Calculated properties

BaPtSn3 (No. 42) | HSE06 | density of states within about 0.4 eV of the Fermi level: 0.323 states/eV per atom
GaAl4N5 (No. 82), (100) slab, 3.5 Å thick | r2SCAN | ionization energy: 5.7 eV
BaAuAl6 (No. 123), neutral Au-on-Al antisite defect (Au_Al) (5-fold site), 32-atom host supercell, chemical potentials taken from the elemental phases | HSE06 (remark: doubtful: it includes the strain energy of another functional's geometry) | formation energy: -1.1 eV
SrAuP (No. 187), Ag substitutional on Sr (Ag_Sr) (site 1 of 2), 1/12 substitution | r2SCAN | lattice constant a: 4.309 Å | lattice constant c: 12.88 Å | mean distance from the doped site to its 12 nearest neighbours: 3.320 Å | change in volume per atom: -0.569 %
HfZr5In8 (No. 65) | WC | density of states within about 0.4 eV of the Fermi level: 0.700 states/eV per atom
Ca4GeTe5 (No. 79) | TPSS | hole mass (harmonic mean over directions): 0.735 m_e
BaMg9Al3 (C2/m) | r2SCAN | lattice constant a: 5.824 Å | lattice constant b: 14.39 Å | lattice constant c: 7.748 Å
A15 Nb3Ir, Lu substitutional on Nb (Lu_Nb), dopant: Lu, 2.08% | HISS | density of states within about 0.4 eV of the Fermi level: 0.361 states/eV per atom